When K3DyBi2Se6 in C2/m is calculated with r²SCAN+rVV10, the electron DOS mass mde is 0.91 mₑ, the effective conduction band density of states (300 K) is 2.2e+19 per cm³, the CB1–CB2 separation is 0.84 eV, the mh* is 0.87 mₑ, the effective hole mass for density of states calculations is 5.6 mₑ and the hole effective density of states (Nv) at 300 K is 3.4e+20 per cm³.

We ran DFT (r2SCAN) on K3EuF7 in Cm, No. 8 and found that its electron DOS mass mde is 11 mₑ, its effective conduction band density of states (300 K) is 8.8e+20 per cm³, its gap to the next-higher conduction band in the same spin channel is 0.24 eV, its absolute energy difference between the majority- and minority-spin conduction band edges is 3.79 eV, its mh* is 19 mₑ and its effective hole mass for density of states calculations is 13 mₑ.

We ran r²SCAN+rVV10 on RbKHgBr4 in P21/m and found that its electron DOS mass mde is 0.54 mₑ, its effective conduction band density of states (300 K) is 9.8e+18 per cm³, its CB1–CB2 separation is 0.56 eV, its mh* is 1.2 mₑ, its effective hole mass for density of states calculations is 3.9 mₑ and its hole effective density of states (Nv) at 300 K is 1.9e+20 per cm³.

We ran r²SCAN+rVV10 on C11H12O4 in P-1, No. 2 and found that its electron DOS mass mde is 9.5 mₑ, its effective conduction band density of states (300 K) is 7.4e+20 per cm³, its CB1–CB2 separation is 0.00 eV, its mh* is 9.0 mₑ, its effective hole mass for density of states calculations is 9.0 mₑ and its hole effective density of states (Nv) at 300 K is 6.8e+20 per cm³.

We ran DFT (r2SCAN) on TlBa2PuF8 in I-4m2 and found that its electron DOS mass mde is 21 mₑ, its effective conduction band density of states (300 K) is 2.5e+21 per cm³, its gap to the next-higher conduction band in the same spin channel is 0.37 eV, its absolute energy difference between the majority- and minority-spin conduction band edges is 0.02 eV, its effective hole mass for density of states calculations is 22 mₑ and its hole effective density of states (Nv) at 300 K is 2.6e+21 per cm³.

We ran DFT (r2SCAN) on Ba3CrO6 in Cmc21, No. 36 and found that its electron DOS mass mde is 16 mₑ, its effective conduction band density of states (300 K) is 1.6e+21 per cm³, its CB1–CB2 separation is 0.00 eV, its mh* is 3.3 mₑ, its effective hole mass for density of states calculations is 8.9 mₑ and its hole effective density of states (Nv) at 300 K is 6.7e+20 per cm³.

We ran r²SCAN+rVV10 on Cs2CeAcSe4 in P2/m, No. 10 and found that its electron DOS mass mde is 17 mₑ, its effective conduction band density of states (300 K) is 1.7e+21 per cm³, its gap to the next-higher conduction band in the same spin channel is 0.00 eV, its effective hole mass for density of states calculations is 25 mₑ, its hole effective density of states (Nv) at 300 K is 3.1e+21 per cm³ and its spacing between the uppermost valence band and the next one of like spin is 1.48 eV.

When C16H12F3NO3 in P-1, No. 2 is calculated with r²SCAN+rVV10, the electron DOS mass mde is 11 mₑ, the effective conduction band density of states (300 K) is 9.8e+20 per cm³, the CB1–CB2 separation is 0.01 eV, the mh* is 16 mₑ, the effective hole mass for density of states calculations is 10 mₑ and the hole effective density of states (Nv) at 300 K is 8e+20 per cm³.